ωB97M-V//r2SCAN+rVV10 predicts that the etch step (*O)Si(CH3)3 + HF(g) → (*O)SiF(CH3)2 + CH4(g) (HF replacing CH3) on SiO2(101) (α-cristobalite) with a trimethylsilyl (TMS) coverage of 2.4 nm⁻², bound through O, and an OH coverage of 2.4 nm⁻² (1.63 nm² cell) (remark: not checked against measurements; a better way to the gas may need less) has a desorption energy of the gaseous product of 0.18 eV.

r2SCAN+rVV10 gives the reaction Mo(C6H6)2 → Mo(C6H6)* + C6H6 on Si(100)-(2×1):H with one H per dimer atom (1.18 nm² cell) (remark: not checked against measurements; other bonds change too) a desorption energy of the gaseous product of 0.38 eV.

HSE06-D3(BJ)//r2SCAN+rVV10 predicts that the reaction Mo(C6H6)2 → Mo(C6H6)* + C6H6 on amorphous HfO2 with 6.7 OH/nm² (1.19 nm² cell) (remark: not checked against measurements; its electronic state is in doubt; one patch of a glass that a learned potential made) has a desorption energy of the gaseous product of 0.65 eV.

RPBE//r2SCAN+rVV10 gives the etch step *MoO2F + *F → MoO2F2(g) (the Mo is an adatom, and takes F from the terrace) on Mo(110) whose terrace holds 3.6 F atoms per nm² (1.12 nm² cell) (remark: not checked against measurements) a desorption energy of the gaseous product of 2.22 eV and a desorption energy of the gaseous product (from its lowest adsorbed form found) of 2.48 eV.